{"formula": "Ru substituting for Al at the Σ5 (210)[001] symmetric tilt grain boundary in CsCl-type RuAl", "case": "substituting for Al 2.1 Å from the boundary plane, one antisite atom per 1.19 nm²", "xc": "r2SCAN meta-GGA", "remark": "not checked against measurements", "solute segregation energy, referenced to a substitutional site in bulk RuAl (negative values favour segregation) [eV]": 0.07}